Simulation summary

When an In atom (bonded to 6 O at 2.12 to 2.29 Å) in glassy InGaZnO4 (quenched, defect-free, sample ID 4) is calculated with LAK on r²SCAN geometries (remark: such values missed their lab check, which had only other elements; a learned potential made the glass), the ¹¹⁵In quadrupolar coupling constant C_Q is 130 MHz.